rhombohedral Sn2BiSb (#166) / r2SCAN+rVV10 / bulk modulus: 58 GPa
trigonal Rb3NaPu2O9 (#164) / r2SCAN+U / computed least direct gap: 1.77 eV / computed band gap with spin-orbit coupling: 1.32 eV
orthorhombic La4InSn3 (#25) / DFT (r2SCAN) / elastic constant (C44): 25.8 GPa / elastic constant (C55): 17.4 GPa / elastic constant (C66): 59.7 GPa
tetragonal antimony(III) fluoride (#129) / r2SCAN+rVV10 / hole mass (in the ab plane): 0.42 m_e / hole mass (along c): 1.7 m_e
triclinic KTl2TiCl6 (#2) / r2SCAN+U+rVV10 shifted to the HSE06 gap / refractive index at 589 nm (at 31° from c): 1.91 / refractive index at 589 nm (at 36° from a): 1.92 / refractive index at 589 nm (at 34° from b): 1.94
trigonal RbKRhF6 (#156) / r2SCAN shifted to the HSE06 gap / computed onset above band gap: 0.09 eV / onset of direct absorption at 10 per μm: 3.47 eV / direct absorption at 589 nm: 0.00 per μm / efficiency of an ideal solar cell 0.5 μm thick by direct absorption: 5.0 %
monoclinic Tl2Np2O7 (#12) / r2SCAN+U / computed least direct gap: 1.53 eV / computed band gap with spin-orbit coupling: 1.06 eV
hexagonal GdHg3 (#194) / DFT (r2SCAN) / colour CIELAB (L*): 82 / colour CIELAB (a*): 1 / colour CIELAB (b*): 4 / colour CIELAB (C*): 4
Ni12Ge3Sb (P4/mmm) / DFT (r2SCAN) / states at the Fermi level per eV per atom of its element (Ni 3d): 0.37 / states at the Fermi level per eV per atom of its element (Ge 4s): 0.003 / states at the Fermi level per eV per atom of its element (Ge 4p): 0.12 / states at the Fermi level per eV per atom of its element (Sb 5s): 0.005 / states at the Fermi level per eV per atom of its element (Sb 5p): 0.23
monoclinic C19H13CoNO5 (#15) / r2SCAN+rVV10 shifted to the HSE06 gap / refractive index at long wavelengths: 1.85 / electronic permittivity: 3.42 / refractive index at 589 nm: 1.92 / birefringence at long wavelengths: 0.417 / birefringence at 589 nm: 0.504 / Abbe number: 15
orthorhombic Mg2NbIr2 (#65) / DFT (r2SCAN) / interband ε2 (3 eV): 16 / interband ε2 (5 eV): 11
orthorhombic Sc2Pt4InGe (#38) / DFT (r2SCAN) / field gradient Vzz (In): 10.2 ×10²¹ V/m² / field gradient's asymmetry (In): 0.41 / quadrupole coupling size (In): 191 MHz / highest NQR line (In): 31.4 MHz / field gradient Vzz (Ge): 6.60 ×10²¹ V/m² / field gradient's asymmetry (Ge): 0.66
monoclinic Mg14HfZr (#6) / DFT (r2SCAN) / resistivity times mean free path along worst axis: 22.8 ×10⁻¹⁶ Ω m²
orthorhombic Mg5Zr3 (#65) / DFT (r2SCAN) / resistivity times mean free path along worst axis: 42.7 ×10⁻¹⁶ Ω m²
Ba2MgPt4Sb3 (P-4m2) / DFT (r2SCAN) / electrons per atom (filled shells, Ba 5p): 6.0 / band centre from the Fermi level (filled shells, Ba 5p): -13.51 eV / electrons per atom (filled shells, Pt 5d): 9.3 / band centre from the Fermi level (filled shells, Pt 5d): -3.31 eV / electrons per atom (filled shells, Sb 5s): 1.7 / band centre from the Fermi level (filled shells, Sb 5s): -9.97 eV
monoclinic V4Ru3Pt2 (#12) / DFT (r2SCAN) / states at the Fermi level per eV per atom of its element (V 3d): 0.94 / states at the Fermi level per eV per atom of its element (Ru 4d): 0.52 / states at the Fermi level per eV per atom of its element (Pt 5d): 0.29